DFT results

CrPa8S17 (space group C2/m)
functional: r²SCAN
plasma frequency: 0.54 eV
square root of the mean-square Fermi velocity: 0.77 ×10⁵ m/s
resistivity–mean free path product (ρλ): 143 ×10⁻¹⁶ Ω m²
minimum plasma energy ħω_p: 0.36 eV
plasma frequency along the direction where it is highest: 0.76 eV
resistivity–mean free path product along the best axis: 77.5 ×10⁻¹⁶ Ω m²

Y6BSe3S2 (space group C2/m)
functional: r²SCAN
plasma frequency: 3.98 eV
square root of the mean-square Fermi velocity: 6.26 ×10⁵ m/s
resistivity–mean free path product (ρλ): 20.1 ×10⁻¹⁶ Ω m²
minimum plasma energy ħω_p: 3.34 eV
plasma frequency along the direction where it is highest: 4.30 eV
resistivity–mean free path product along the best axis: 17.0 ×10⁻¹⁶ Ω m²

Sr2Pd6CuGe (space group C2/m)
functional: r²SCAN
plasma frequency: 3.71 eV
square root of the mean-square Fermi velocity: 5.70 ×10⁵ m/s
resistivity–mean free path product (ρλ): 21.0 ×10⁻¹⁶ Ω m²
minimum plasma energy ħω_p: 3.36 eV
plasma frequency along the direction where it is highest: 4.08 eV
resistivity–mean free path product along the best axis: 17.1 ×10⁻¹⁶ Ω m²

La4Ir2Cu (space group C2/m)
functional: r²SCAN
plasma frequency: 2.72 eV
square root of the mean-square Fermi velocity: 3.31 ×10⁵ m/s
resistivity–mean free path product (ρλ): 23.4 ×10⁻¹⁶ Ω m²
minimum plasma energy ħω_p: 2.48 eV
plasma frequency along the direction where it is highest: 3.04 eV
resistivity–mean free path product along the best axis: 20.0 ×10⁻¹⁶ Ω m²

Sr2Au3P (space group Fmmm)
functional: r²SCAN
plasma frequency: 3.18 eV
square root of the mean-square Fermi velocity: 5.07 ×10⁵ m/s
resistivity–mean free path product (ρλ): 30.3 ×10⁻¹⁶ Ω m²
minimum plasma energy ħω_p: 1.26 eV
plasma frequency along the direction where it is highest: 3.90 eV
resistivity–mean free path product along the best axis: 20.4 ×10⁻¹⁶ Ω m²

YPt8Ag3 (space group R3m)
functional: r²SCAN
plasma frequency: 4.56 eV
square root of the mean-square Fermi velocity: 5.05 ×10⁵ m/s
resistivity–mean free path product (ρλ): 13.0 ×10⁻¹⁶ Ω m²
minimum plasma energy ħω_p: 4.29 eV
plasma frequency along the direction where it is highest: 4.69 eV
resistivity–mean free path product along the best axis: 12.4 ×10⁻¹⁶ Ω m²

Ca4Ag5Zn2 (space group P2/m)
functional: r²SCAN
plasma frequency: 4.69 eV
square root of the mean-square Fermi velocity: 6.57 ×10⁵ m/s
resistivity–mean free path product (ρλ): 15.8 ×10⁻¹⁶ Ω m²
minimum plasma energy ħω_p: 4.11 eV
plasma frequency along the direction where it is highest: 5.10 eV
resistivity–mean free path product along the best axis: 14.2 ×10⁻¹⁶ Ω m²

RbYbGaTe3 (space group Cmcm)
functional: r²SCAN+rVV10
plasma frequency: 1.48 eV
square root of the mean-square Fermi velocity: 1.85 ×10⁵ m/s
resistivity–mean free path product (ρλ): 82.0 ×10⁻¹⁶ Ω m²
minimum plasma energy ħω_p: 0.33 eV
plasma frequency along the direction where it is highest: 2.34 eV
resistivity–mean free path product along the best axis: 34.3 ×10⁻¹⁶ Ω m²

Ba5Mg (space group P4/mmm)
functional: r²SCAN
plasma frequency: 2.04 eV
square root of the mean-square Fermi velocity: 3.43 ×10⁵ m/s
resistivity–mean free path product (ρλ): 43.0 ×10⁻¹⁶ Ω m²
minimum plasma energy ħω_p: 1.48 eV
plasma frequency along the direction where it is highest: 2.27 eV
resistivity–mean free path product along the best axis: 35.6 ×10⁻¹⁶ Ω m²

Sr2Pd2Zn3 (space group C2/m)
functional: r²SCAN
plasma frequency: 4.29 eV
square root of the mean-square Fermi velocity: 5.86 ×10⁵ m/s
resistivity–mean free path product (ρλ): 16.8 ×10⁻¹⁶ Ω m²
minimum plasma energy ħω_p: 3.48 eV
plasma frequency along the direction where it is highest: 4.68 eV
resistivity–mean free path product along the best axis: 14.5 ×10⁻¹⁶ Ω m²

HfAgAuIn (space group F-43m)
functional: r²SCAN
plasma frequency: 5.31 eV
square root of the mean-square Fermi velocity: 8.22 ×10⁵ m/s
resistivity–mean free path product (ρλ): 14.4 ×10⁻¹⁶ Ω m²

L21 TmCu2In
functional: r²SCAN
plasma frequency: 5.30 eV
square root of the mean-square Fermi velocity: 7.47 ×10⁵ m/s
resistivity–mean free path product (ρλ): 13.9 ×10⁻¹⁶ Ω m²

Sc4Ir3Pt (space group R-3m)
functional: r²SCAN
plasma frequency: 5.41 eV
square root of the mean-square Fermi velocity: 5.97 ×10⁵ m/s
resistivity–mean free path product (ρλ): 11.0 ×10⁻¹⁶ Ω m²
minimum plasma energy ħω_p: 5.39 eV
plasma frequency along the direction where it is highest: 5.42 eV
resistivity–mean free path product along the best axis: 11.0 ×10⁻¹⁶ Ω m²

Ca2Zn3Al5 (space group Ibam)
functional: r²SCAN
plasma frequency: 4.69 eV
square root of the mean-square Fermi velocity: 7.54 ×10⁵ m/s
resistivity–mean free path product (ρλ): 18.4 ×10⁻¹⁶ Ω m²
minimum plasma energy ħω_p: 3.62 eV
plasma frequency along the direction where it is highest: 5.28 eV
resistivity–mean free path product along the best axis: 15.8 ×10⁻¹⁶ Ω m²

SrAuGa (space group P63/mmc)
functional: r²SCAN
plasma frequency: 5.52 eV
square root of the mean-square Fermi velocity: 7.20 ×10⁵ m/s
resistivity–mean free path product (ρλ): 12.5 ×10⁻¹⁶ Ω m²
minimum plasma energy ħω_p: 5.02 eV
plasma frequency along the direction where it is highest: 5.75 eV
resistivity–mean free path product along the best axis: 12.0 ×10⁻¹⁶ Ω m²

Rh2CuInB (space group P4/mmm)
functional: r²SCAN
plasma frequency: 4.66 eV
square root of the mean-square Fermi velocity: 6.91 ×10⁵ m/s
resistivity–mean free path product (ρλ): 15.8 ×10⁻¹⁶ Ω m²
minimum plasma energy ħω_p: 4.00 eV
plasma frequency along the direction where it is highest: 5.77 eV
resistivity–mean free path product along the best axis: 10.4 ×10⁻¹⁶ Ω m²

Sr6Ir2In (space group Immm)
functional: r²SCAN
plasma frequency: 1.69 eV
square root of the mean-square Fermi velocity: 3.27 ×10⁵ m/s
resistivity–mean free path product (ρλ): 63.6 ×10⁻¹⁶ Ω m²
minimum plasma energy ħω_p: 1.22 eV
plasma frequency along the direction where it is highest: 2.10 eV
resistivity–mean free path product along the best axis: 54.6 ×10⁻¹⁶ Ω m²

YNiGa2Al4 (space group P4/mmm)
functional: r²SCAN
plasma frequency: 4.58 eV
square root of the mean-square Fermi velocity: 8.89 ×10⁵ m/s
resistivity–mean free path product (ρλ): 22.0 ×10⁻¹⁶ Ω m²
minimum plasma energy ħω_p: 4.46 eV
plasma frequency along the direction where it is highest: 4.63 eV
resistivity–mean free path product along the best axis: 20.6 ×10⁻¹⁶ Ω m²

Ba8Pt3Cu (space group R-3m)
functional: r²SCAN+rVV10
plasma frequency: 2.47 eV
square root of the mean-square Fermi velocity: 4.10 ×10⁵ m/s
resistivity–mean free path product (ρλ): 34.7 ×10⁻¹⁶ Ω m²
minimum plasma energy ħω_p: 2.30 eV
plasma frequency along the direction where it is highest: 2.78 eV
resistivity–mean free path product along the best axis: 27.4 ×10⁻¹⁶ Ω m²

Ba2Pd6SbP (space group R-3m)
functional: r²SCAN
plasma frequency: 2.83 eV
square root of the mean-square Fermi velocity: 3.58 ×10⁵ m/s
resistivity–mean free path product (ρλ): 24.4 ×10⁻¹⁶ Ω m²
minimum plasma energy ħω_p: 2.32 eV
plasma frequency along the direction where it is highest: 3.05 eV
resistivity–mean free path product along the best axis: 21.5 ×10⁻¹⁶ Ω m²

Pd5InAs (space group P4/mmm)
functional: r²SCAN
plasma frequency: 3.28 eV
square root of the mean-square Fermi velocity: 6.70 ×10⁵ m/s
resistivity–mean free path product (ρλ): 32.9 ×10⁻¹⁶ Ω m²
minimum plasma energy ħω_p: 3.09 eV
plasma frequency along the direction where it is highest: 3.63 eV
resistivity–mean free path product along the best axis: 25.6 ×10⁻¹⁶ Ω m²

Sc2TiP3 (space group C2/m)
functional: r²SCAN
plasma frequency: 3.76 eV
square root of the mean-square Fermi velocity: 5.11 ×10⁵ m/s
resistivity–mean free path product (ρλ): 18.5 ×10⁻¹⁶ Ω m²
minimum plasma energy ħω_p: 3.61 eV
plasma frequency along the direction where it is highest: 3.92 eV
resistivity–mean free path product along the best axis: 16.9 ×10⁻¹⁶ Ω m²

Tb5Ga3 (space group I4/mcm)
functional: r²SCAN
plasma frequency: 1.77 eV
square root of the mean-square Fermi velocity: 2.04 ×10⁵ m/s
resistivity–mean free path product (ρλ): 35.2 ×10⁻¹⁶ Ω m²
minimum plasma energy ħω_p: 1.25 eV
plasma frequency along the direction where it is highest: 1.98 eV
resistivity–mean free path product along the best axis: 28.8 ×10⁻¹⁶ Ω m²

Zr6TiAl5 (space group Immm)
functional: r²SCAN
plasma frequency: 2.16 eV
square root of the mean-square Fermi velocity: 2.28 ×10⁵ m/s
resistivity–mean free path product (ρλ): 25.8 ×10⁻¹⁶ Ω m²
minimum plasma energy ħω_p: 1.77 eV
plasma frequency along the direction where it is highest: 2.43 eV
resistivity–mean free path product along the best axis: 21.5 ×10⁻¹⁶ Ω m²

LaSc2Co9 (space group R-3m)
functional: r²SCAN
plasma frequency: 2.89 eV
square root of the mean-square Fermi velocity: 2.10 ×10⁵ m/s
resistivity–mean free path product (ρλ): 16.4 ×10⁻¹⁶ Ω m²
minimum plasma energy ħω_p: 2.62 eV
plasma frequency along the direction where it is highest: 3.36 eV
resistivity–mean free path product along the best axis: 13.9 ×10⁻¹⁶ Ω m²

Nb3PTe3 (space group P63/m)
functional: r²SCAN
plasma frequency: 1.84 eV
square root of the mean-square Fermi velocity: 2.68 ×10⁵ m/s
resistivity–mean free path product (ρλ): 43.4 ×10⁻¹⁶ Ω m²
minimum plasma energy ħω_p: 1.43 eV
plasma frequency along the direction where it is highest: 2.45 eV
resistivity–mean free path product along the best axis: 26.1 ×10⁻¹⁶ Ω m²

Pd6InAs (space group P4/mmm)
functional: r²SCAN
plasma frequency: 2.56 eV
square root of the mean-square Fermi velocity: 3.81 ×10⁵ m/s
resistivity–mean free path product (ρλ): 35.0 ×10⁻¹⁶ Ω m²
minimum plasma energy ħω_p: 2.51 eV
plasma frequency along the direction where it is highest: 2.59 eV
resistivity–mean free path product along the best axis: 34.1 ×10⁻¹⁶ Ω m²

YRuIrGa2 (space group I-4m2)
functional: r²SCAN
plasma frequency: 2.35 eV
square root of the mean-square Fermi velocity: 3.97 ×10⁵ m/s
resistivity–mean free path product (ρλ): 37.2 ×10⁻¹⁶ Ω m²
minimum plasma energy ħω_p: 1.86 eV
plasma frequency along the direction where it is highest: 2.56 eV
resistivity–mean free path product along the best axis: 31.0 ×10⁻¹⁶ Ω m²

MgPd3Zn2 (space group P4/mmm)
functional: r²SCAN
plasma frequency: 6.78 eV
square root of the mean-square Fermi velocity: 10.9 ×10⁵ m/s
resistivity–mean free path product (ρλ): 12.4 ×10⁻¹⁶ Ω m²
minimum plasma energy ħω_p: 6.24 eV
plasma frequency along the direction where it is highest: 7.75 eV
resistivity–mean free path product along the best axis: 10.0 ×10⁻¹⁶ Ω m²

LaZrNi2P2 (space group P-3m1)
functional: r²SCAN
plasma frequency: 3.37 eV
square root of the mean-square Fermi velocity: 3.35 ×10⁵ m/s
resistivity–mean free path product (ρλ): 16.1 ×10⁻¹⁶ Ω m²
minimum plasma energy ħω_p: 2.40 eV
plasma frequency along the direction where it is highest: 3.77 eV
resistivity–mean free path product along the best axis: 14.0 ×10⁻¹⁶ Ω m²

Zr2GaP (space group P21/m)
functional: r²SCAN
plasma frequency: 3.31 eV
square root of the mean-square Fermi velocity: 5.05 ×10⁵ m/s
resistivity–mean free path product (ρλ): 24.2 ×10⁻¹⁶ Ω m²
minimum plasma energy ħω_p: 2.95 eV
plasma frequency along the direction where it is highest: 3.61 eV
resistivity–mean free path product along the best axis: 20.2 ×10⁻¹⁶ Ω m²

Sc2MgTiC (space group P4/mmm)
functional: r²SCAN
plasma frequency: 1.83 eV
square root of the mean-square Fermi velocity: 2.01 ×10⁵ m/s
resistivity–mean free path product (ρλ): 32.0 ×10⁻¹⁶ Ω m²
minimum plasma energy ħω_p: 1.60 eV
plasma frequency along the direction where it is highest: 2.21 eV
resistivity–mean free path product along the best axis: 21.8 ×10⁻¹⁶ Ω m²